Calculated properties

[PBEsol] Hf3MnO (space group No. 221): lowest optical phonon frequency at Γ (imaginary shown as negative) = 105.4 cm-1
[OFR2] CaLiSn (space group No. 139), in the unit cell of CaLiBi (remark: doubtful): density of electronic states g(E) within roughly 0.2 eV on either side of the Fermi level = 0.688 states/eV per atom